- FrCdCl3 (Pm-3m, No. 221), neutral Cd vacancy defect, cell size N_atoms = 40: r2SCAN meta-GGA (remark: doubtful: the moment doesn't fit the electron count, so bands are partly filled on this k-mesh) total magnetization of the cell 0.750 Bohr magnetons, largest atomic spin magnetic moment 0.044 Bohr magnetons
- In5Al2As7 (P1, No. 1), neutral In on the As site (site 6 of 7), cell size N_atoms = 28: DFT (PBEsol) (remark: doubtful) total magnetization of the cell 0.360 Bohr magnetons, largest atomic spin magnetic moment 0.043 Bohr magnetons
- Mn2NiO8, substitutional Ru on the Mn site in a sheet, site fraction 1/6: r2SCAN+rVV10 total magnetization of the cell 7 Bohr magnetons, largest atomic spin magnetic moment 1.475 Bohr magnetons
- Ga3AlB3N7 (R3m), O substituting for N (site 7 of 7), 3.57% O: r2SCAN meta-GGA (remark: doubtful) total magnetization of the cell 0.125 Bohr magnetons, largest atomic spin magnetic moment 0.006 Bohr magnetons
- La2Pd2O5 (P42/m), Au substituting for Pd, 1 in 8: Hartree-Fock (remark: doubtful: the cell isn't fully relaxed) total magnetization of the cell 1 Bohr magnetons, largest atomic spin magnetic moment 0.687 Bohr magnetons
- Rb2TiCl4Br2 (I4/mmm, No. 139), substitutional S on the Cl site, site fraction 1/16: WC total magnetization of the cell 1 Bohr magnetons, largest atomic spin magnetic moment 0.670 Bohr magnetons
- rutile titanium dioxide (P42/mnm, No. 136), substitutional Li on the Ti site, site fraction 1/16: r2SCAN meta-GGA total magnetization of the cell 1.017 Bohr magnetons, largest atomic spin magnetic moment 0.167 Bohr magnetons
- ordered Mg0.75Cd0.125Zn0.125S (P4/mmm, No. 123), substitutional Bi on the S site (next to 6 Mg), site fraction 1/16: r2SCAN meta-GGA (remark: doubtful) total magnetization of the cell 0.333 Bohr magnetons, largest atomic spin magnetic moment 0.111 Bohr magnetons